YbZr2H7 in I4mm; DFT (r2SCAN); occupation n_5d per Yb atom: 1.8; Yb 5d-band center vs. EF (occupied states): -5.42 eV; occupation n_4f per Yb atom: 13.7; Yb 4f-band center vs. EF (occupied states): -0.36 eV; occupation n_4d per Zr atom: 3.1; Zr 4d-band center vs. EF (occupied states): -3.60 eV
VPd2 in Immm, orthorhombic; DFT (r2SCAN); occupation n_3d per V atom: 3.7; V 3d-band center vs. EF (occupied states): -1.79 eV; occupation n_4d per Pd atom: 9.3; Pd 4d-band center vs. EF (occupied states): -3.37 eV